Simulation summary

Compound  Space group  System  Method  Remark  Principal ¹⁷⁷Hf hyperfine value (smallest in size) [MHz]  Principal ¹⁷⁷Hf hyperfine value (middle in size) [MHz]  Principal ¹⁷⁷Hf hyperfine value (largest in size) [MHz]
HfO₂  Pca2₁  indium replacing hafnium, charge -2, spin 1/2, about C1 symmetry, nucleus: Hf with 7 O at 2.03 to 2.29 Å, 3.67 Å from the atom with the most spin  HSE06  this charge is never the stable one; the electron may be partly the host's own; the isotropic part lacks core polarization  6.30  6.94  7.55
hafnon (HfSiO₄)  -  tin replacing hafnium, charge -1, spin 1/2, about D2d symmetry, nucleus: Hf with 8 O at 2.08 to 2.27 Å, 6.59 Å from the atom with the most spin, mean of 4 alike  HSE06  this charge is never the stable one; the isotropic part lacks core polarization  2.70  2.77  3.22
HfZrO4  Pc  S on O's site, polar orthorhombic phase, Hf and Zr in alternate (001) planes, charge -1, spin 1/2, on the O site with 1 Hf and 2 Zr at a mean 2.11 Å, about C1 symmetry, nucleus: Hf with 7 O at 2.03 to 2.27 Å, 3.42 Å from the atom with the most spin  HSE06  hardly checked against measurements for such a metal; the isotropic part lacks core polarization  6.96  7.81  8.40